With r2SCAN, we obtain for Bi on Si's site next to interstitial H in diamond cubic Si (Fd-3m) (charge 0) (remark: such values missed their lab check; one k-point can split like atoms by about 0.3 eV; the frozen core may make Si's shifts 10 to 20% too large) a ΔEB(Si 2p) relative to the perfect crystal (initial state, mean of 3 atoms 5.9 Å from the defect centre) of -0.14 eV.